Computed values

Task: estimate the HSE06 on r²SCAN geometries result for an In atom (bonded to 5 O; 3.65 Å from the defect) at interstitial H (charge -1; as a hydroxyl; nearest metals Ga at 2.5 Å, Zn at 2.6 Å, Ga at 2.6 Å, In at 2.8 Å and Ga at 3.0 Å) in amorphous InGaZnO4 (cooled at 270 K/ps) (remark: such values missed their lab check, which had only other elements; a learned potential made the glass; metals trap two of the electrons, and in HSE06 such forms are almost never as stable as charge +1; includes a lasting rearrangement of the glass).
Answer: C_Q(¹¹⁵In) 182 MHz